r2SCAN+rVV10 run on GaAsSe glass (atomic ratio Ga:As:Se = 30:21:49) (remark: a learned potential made the glass) finished: high-frequency dielectric constant ε_∞ = 8.44, static dielectric constant (electronic + ionic) = 12.9
r2SCAN+rVV10 run on Hf–Zr–La–O glass (20 at.% Hf, 7.9 at.% Zr, 6.5 at.% La and 65.6 at.% O) (remark: a learned potential made the glass) finished: high-frequency dielectric constant ε_∞ = 4.32, static dielectric constant (electronic + ionic) = 20.8
r2SCAN+rVV10 run on Ti–Nb–Bi–O glass (24.1 at.% Ti, 6.5 at.% Nb, 2 at.% Bi and 67.4 at.% O) (remark: a learned potential made the glass) finished: high-frequency dielectric constant ε_∞ = 5.41, static dielectric constant (electronic + ionic) = 29.8
r2SCAN+rVV10 run on Al₂SiO₅ glass (remark: a learned potential made the glass) finished: high-frequency dielectric constant ε_∞ = 2.66, static dielectric constant (electronic + ionic) = 7.54
r2SCAN+rVV10 run on amorphous Si79Mg21 oxynitride with 16% N (remark: a learned potential made the glass) finished: high-frequency dielectric constant ε_∞ = 2.56, static dielectric constant (electronic + ionic) = 5.53
r2SCAN+rVV10 run on Si–Y–Al–O glass (23 at.% Si, 9.6 at.% Y, 2.8 at.% Al and 64.6 at.% O) (remark: a learned potential made the glass) finished: high-frequency dielectric constant ε_∞ = 2.67, static dielectric constant (electronic + ionic) = 7.20
r2SCAN+rVV10 run on BN:H glass (45 at.% B, 40 at.% N and 15 at.% H, density 2.411 g/cm³) (remark: a learned potential made the glass) finished: high-frequency dielectric constant ε_∞ = 4.70, static dielectric constant (electronic + ionic) = 7.77
r2SCAN+rVV10 run on GeAsSeS glass (atomic ratio Ge:As:Se:S = 23:28:32:17) (remark: a learned potential made the glass) finished: high-frequency dielectric constant ε_∞ = 7.54, static dielectric constant (electronic + ionic) = 10.6
r2SCAN+rVV10 run on amorphous Hf88Y12 oxide (remark: a learned potential made the glass) finished: high-frequency dielectric constant ε_∞ = 4.32, static dielectric constant (electronic + ionic) = 18.9
r2SCAN+rVV10 run on Si–Y–Mg–O–N glass (32.1 at.% Si, 5.6 at.% Y, 2.4 at.% Mg, 30 at.% O and 30 at.% N) (remark: a learned potential made the glass) finished: high-frequency dielectric constant ε_∞ = 3.40, static dielectric constant (electronic + ionic) = 8.98
r2SCAN+rVV10 run on amorphous Al50Si50 oxide (remark: a learned potential made the glass) finished: high-frequency dielectric constant ε_∞ = 2.41, static dielectric constant (electronic + ionic) = 5.67
r2SCAN+rVV10 run on amorphous Ge42S35Se23 (remark: a learned potential made the glass) finished: high-frequency dielectric constant ε_∞ = 7.52, static dielectric constant (electronic + ionic) = 13.2
r2SCAN+rVV10 run on Si–B–Al–Ge–O glass (10.6 at.% Si, 9.9 at.% B, 9.1 at.% Al, 6.9 at.% Ge and 63.5 at.% O) (remark: a learned potential made the glass) finished: high-frequency dielectric constant ε_∞ = 2.42, static dielectric constant (electronic + ionic) = 5.26
r2SCAN+rVV10 run on Hf–Al–Si–O glass (17.5 at.% Hf, 9.8 at.% Al, 7.7 at.% Si and 65 at.% O) (remark: a learned potential made the glass) finished: high-frequency dielectric constant ε_∞ = 3.45, static dielectric constant (electronic + ionic) = 12.3
r2SCAN+rVV10 run on Zn–Ge–W–Al–O glass (18.9 at.% Zn, 10.6 at.% Ge, 6.4 at.% W, 1.9 at.% Al and 62.2 at.% O) (remark: a learned potential made the glass) finished: high-frequency dielectric constant ε_∞ = 3.50, static dielectric constant (electronic + ionic) = 10.9
r2SCAN+rVV10 run on SiN:H glass (41 at.% Si, 21 at.% N and 38 at.% H, density 2.170 g/cm³) (remark: a learned potential made the glass) finished: high-frequency dielectric constant ε_∞ = 6.13, static dielectric constant (electronic + ionic) = 9.09